Computed values

PBEsol ΔSCF on r2SCAN+rVV10 geometries predicts that a surface Al atom (bonded to 3 O, and to Cl of the adsorbate; 0.6 Å above the adsorbate-free surface's top heavy atom; one of 2 alike) beside reacted SiH2Cl2 (split into SiH2 (on O) and 2 × Cl (on Al)) on clean α-Al2O3(0001) (coverage = 0.73/nm2) (remark: its lab check passed, but had no case like this; other products may be lower) has an aluminum 2p3/2 core-electron binding energy shift (ΔCEBE) from the same level in the substrate of -0.16 eV.

PBEsol ΔSCF on r2SCAN+rVV10 geometries gives a surface Al atom (bonded to 6 Ni and 2 Al, and to Cl of the adsorbate; 0.2 Å above the adsorbate-free surface's top heavy atom; one of 2 alike) beside intact adsorbed MoO2Cl2 on clean NiAl(110) surface (coverage = 1.08/nm2) (remark: its lab check passed, but had no case like this) an aluminum 2p3/2 core-electron binding energy shift (ΔCEBE) from the same level in the substrate of 0.43 eV.

PBEsol ΔSCF on r2SCAN+rVV10 geometries predicts that an Al atom (bonded to 3 Cl, and to 2 N and Al of the surface) of intact adsorbed AlCl3 on clean AlN(10-10) surface (coverage = 1.08/nm2) (remark: its lab check passed, but had no case like this; at best metastable, as a reacted form is lower) has an aluminum 2p3/2 core-electron binding energy shift (ΔCEBE) from the same level in the substrate of 2.52 eV.

PBEsol ΔSCF on r2SCAN+rVV10 geometries gives a surface Al atom (bonded to 6 Ru and 3 Al, and to Ti of the adsorbate; level with the adsorbate-free surface's top heavy atom) beside intact adsorbed Ti(NMe2)4 on clean RuAl(110) surface (coverage = 1.00/nm2) (remark: its lab check passed, but had no case like this) an aluminum 2p3/2 core-electron binding energy shift (ΔCEBE) from the same level in the substrate of 0.34 eV.